Computed values

rhombohedral perovskite lanthanum aluminium oxide, V_{La}, ground-state configuration in each charge state by DD-r2SCAN (remark: rough, as the host's stress is far from linear; not checked against measurements) -> rate of change with pressure of ET − EV for the (-2/-3) level -1 meV/GPa, pressure coefficient of EC − ε(-2/-3) -7 meV/GPa
α-quartz silicon(IV) oxide in P3221, No. 154, C_{i}, ground-state configuration in each charge state by HSE06 (remark: energies and stresses disagree on it; not checked against measurements) -> rate of change with pressure of ET − EV for the (-1/-2) level -11 meV/GPa, pressure coefficient of EC − ε(-1/-2) 116 meV/GPa
monoclinic hafnium(IV) oxide in P21/c, No. 14, N_{O}, ground-state configuration in each charge state by HSE06 (remark: an unsure charge correction; not checked against measurements) -> rate of change with pressure of ET − EV for the (+4/+2) level -17 meV/GPa, pressure coefficient of EC − ε(+4/+2) 18 meV/GPa